First-principles data

CsInBiH in P3m1 / PBEsol / lowest ω<sub>opt</sub>(Γ) (< 0 if imaginary) 53.37 1/cm / absorption edge at α = 10 μm⁻¹ 1.495 eV / reflectance at 589 nm 37.74 % / refractive index n (λ = 589 nm) 3.775 / imaginary part of the refractive index at 589 nm 1.204 / refractive index n (λ = 193 nm) 0.607
C<sub>7</sub>H<sub>10</sub>O<sub>5</sub> in P1, at 4 GPa / rVV10 / lowest ω<sub>opt</sub>(Γ) (< 0 if imaginary) 103.5 1/cm
La2TiZnSb2O2 in P-4m2 / HSE06 / lowest ω<sub>opt</sub>(Γ) (< 0 if imaginary) 62.44 1/cm
ScPdSn<sub>2</sub> in P4/nmm / PET-OMat-S (machine-learned potential) / lowest ω<sub>opt</sub>(Γ) (< 0 if imaginary) 44.28 1/cm
InPtAu<sub>6</sub> in I4/mmm / MACE-MPA-0 (machine-learned potential) / lowest ω<sub>opt</sub>(Γ) (< 0 if imaginary) 42.65 1/cm
LaAu<sub>4</sub>Ga<sub>3</sub> in P4/mmm / PET-OMAD-S (machine-learned potential) / lowest ω<sub>opt</sub>(Γ) (< 0 if imaginary) 18.56 1/cm
TiCu<sub>2</sub>Al<sub>5</sub> in I4/mmm / HSE06 / lowest ω<sub>opt</sub>(Γ) (< 0 if imaginary) 129.4 1/cm
SnGe<sub>5</sub>Se<sub>6</sub> in P2/m / PET-OMat-S (machine-learned potential) / lowest ω<sub>opt</sub>(Γ) (< 0 if imaginary) -107.1 1/cm
ThTeF<sub>2</sub> in Pmmn / SevenNet-l3i5 (machine-learned potential) (remark: doubtful: it relaxed to a cell whose proportions differ from the given one's by over 8%) / lowest ω<sub>opt</sub>(Γ) (< 0 if imaginary) 44.78 1/cm
RbIrS<sub>2</sub> in P-3m1 / HISS / lowest ω<sub>opt</sub>(Γ) (< 0 if imaginary) 72.34 1/cm
Li3Y3Pd2PtSi3 in Imm2 / PET-OMAD-S (machine-learned potential) / lowest ω<sub>opt</sub>(Γ) (< 0 if imaginary) 44.64 1/cm
Ta<sub>6</sub>Al<sub>7</sub> in R-3m / PET-OMat-S (machine-learned potential) / lowest ω<sub>opt</sub>(Γ) (< 0 if imaginary) 77.85 1/cm
CsLaZnF<sub>6</sub> in P312 / PBEsol / lowest ω<sub>opt</sub>(Γ) (< 0 if imaginary) 30.70 1/cm
Ni<sub>3</sub>Au<sub>2</sub>Ga<sub>2</sub> in R-3m / PET-OMat-S (machine-learned potential) / lowest ω<sub>opt</sub>(Γ) (< 0 if imaginary) 59.21 1/cm
β-InSe, +2% uniaxial strain along [0001] / rVV10 / lowest ω<sub>opt</sub>(Γ) (< 0 if imaginary) 13.82 1/cm
RhCu3Al3 in R3m / MACE-MPA-0 (machine-learned potential) / lowest ω<sub>opt</sub>(Γ) (< 0 if imaginary) 53.34 1/cm